1. Ag₅CuB₁₀O₁₈ (P2₁, monoclinic): r2SCAN rigidity modulus 54 GPa, Young modulus 135 GPa
2. Ni<sub>8</sub>Cu<sub>3</sub>Ga<sub>4</sub>Sn<sub>2</sub>Ge<sub>2</sub> (R-3m): r2SCAN rigidity modulus 59 GPa, Young modulus 157 GPa
3. Co<sub>12</sub>Al<sub>11</sub>P (C2/m): r2SCAN rigidity modulus 124 GPa, Young modulus 305 GPa
4. LiCaLaTeO6 (Pc): r2SCAN rigidity modulus 53 GPa, Young modulus 134 GPa